Calculated properties

crystal  space group  system  functional  remark  γ_surf [J/m2]
dimanganese phosphide (Mn2P)  P-62m  (10-10) surface plane, slab thickness = 20.8 Å  DFT-PBEsol  -  2.37
GaAlO3  R-3  (11-20) surface, 9.9 Å film  SevenNet-0 (machine-learned potential)  -  1.43
face-centered cubic hafnium metal  -  (110) surface plane, slab thickness = 18.7 Å  optB86b-vdW  doubtful: it includes the strain energy of another functional's geometry  2.00
rock-salt scandium mononitride  Fm-3m  (001) surface plane, slab thickness = 9.0 Å  PET-OMat-S (machine-learned potential)  -  1.16